## SnP2N4 (Cmm2, orthorhombic), silicon incorporated on the phosphorus sublattice (SiP)
the study of a defect (r2SCAN+rVV10, against HSE06's band edges, with one trapped carrier's self-interaction removed) results
E_form (mid-gap Fermi level, growth conditions favoring the defect): 0.48 eV